Calculated properties

Crystal  Case  Theory  Remark  Result
unsupported (001) nanosheet comprising 6 cationic layers of orthorhombic Pca21-ZrO2  unpassivated film, in-plane lattice biaxially strained by +1.5%, c is the polar axis, surface names follow its pre-relaxation polarization  r2SCAN+rVV10  not checked against measurements; the film left that phase as it relaxed, and what it became depends on the search  effective coordination number (ECoN) of cation layer 1 from the positive polar face 5.2; effective coordination number (ECoN) of cation layer 2 from the positive polar face 6.7; effective coordination number (ECoN) of cation layer 3 from the positive polar face 6.7; effective coordination number (ECoN) of cation layer 4 from the positive polar face 6.7; effective coordination number (ECoN) of cation layer 5 from the positive polar face 6.7; effective coordination number (ECoN) of cation layer 6 from the positive polar face 5.2
freestanding HfO2 membrane with (001) faces and 6 cation layers, derived from the tetragonal P42/nmc polymorph  indexing cell 3.6 Å × 3.6 Å × 5.2 Å, HF uptake of 2 per 25 Å² per side  r2SCAN+rVV10  not checked against measurements; it may have no barrier to the lower form; only metastable  effective coordination number (ECoN) of cation layer 1, counted from the surface (average of the two surfaces) 6.6; effective coordination number (ECoN) of cation layer 2, counted from the surface (average of the two surfaces) 7.15; effective coordination number (ECoN) of cation layer 3, counted from the surface (average of the two surfaces) 7.2
freestanding (011)-oriented monoclinic Hf0.5Zr0.5O2 (P21/c) thin film with a thickness of 4 cation layers  interleaved Hf and Zr atomic planes, adsorbate-free  r2SCAN+rVV10  not checked against measurements  effective coordination number (ECoN) of cation layer 1, counted from the surface (average of the two surfaces) 5.25; effective coordination number (ECoN) of cation layer 2, counted from the surface (average of the two surfaces) 6.45